Computed values

| Formula | Space group | Case | Functional | Calculated bandgap energy [eV] |
|---|---|---|---|---|
| lithium zinc chloride (LiZnCl3) | C2/m | isolated sheet, 1-layer slab | HSE06+D3 | 6.28 |